First-principles data

compound & symmetry & case & theory & result \\
\hline
MnP-type nickel monosilicide & - & +6.75% shear deformation between [010] and [100] & DFT (LDA) & density of states within about 0.2 eV of the Fermi level 0.259 states/eV per atom; energy relative to the unstrained cell 24.12 meV/atom; shear stress 9.848 GPa \\
ZnHfO3 & Cm, no. 8 & - & SevenNet-l3i5 (machine-learned potential) & bulk modulus 91 GPa \\
In4PAs3 & I-42m & - & DFT-PBEsol & density 5.428 g/cm³; mean distance to the nearest neighbour 2.583 Å; lattice constant a 6.027 Å; lattice constant c 24.09 Å \\
Cd6S3SeTe2 & Pmm2, no. 25 & - & Stillinger-Weber (force field) & bulk modulus 52 GPa \\
Sn3C3Si2 & P3m1, no. 156 & - & DFT (LDA) & volume 16 Å³/atom \\
IrPt2NiSi4 & Pm, no. 6 & - & MACE-MPA-0 (machine-learned potential) & volume 14 Å³/atom \\
Ca2GaVO6 & P21/c & - & DFT-PBE & mean distance from the Ga site to its 4 nearest neighbours 1.953 Å \\
cubic SrF2 & Fm-3m & +1.5% biaxial strain in the (001) plane & DFT-HSE06 & calculated smallest direct gap 8.714 eV \\